First-principles data

We ran GGA-PBEsol on MgPb2S4Sn (P2/m, No. 10) and found that its polycrystalline shear modulus in the Voigt-Reuss-Hill approximation is 31.83 GPa, its Young's modulus E in the Hill approximation is 81.71 GPa, its Poisson's ratio ν_H in the Hill approximation is 0.284, its longitudinal wave speed c_L in a polycrystal is 4.141 km s⁻¹, its speed of sound (shear waves, polycrystal) is 2.275 km s⁻¹ and its Debye characteristic temperature from elastic data is 264.9 K.